Calculated properties

Task: estimate the r²SCAN result for a neutral Ag-on-Se antisite defect (Ag_Se) in silver gallium selenide (AgGaSe2) (P-4m2) (32-atom simulation cell).
Answer: mean outward shift of the defect site's first shell of neighbours 0.134 Å and largest shift of a host atom 0.418 Å